Formula & Case & Method & Remark & Lowest segregation energy E$_{seg}$,min with respect to the most stable solute site in bulk Ir (negative if bound) [eV] \\
\hline
fluorine-containing Σ = 3 (111)[1-10] symmetrical tilt (coherent twin) boundary in face-centred cubic Ir & 1.3 solute atoms/nm² & r2SCAN & this method missed its lab check & -0.30 \\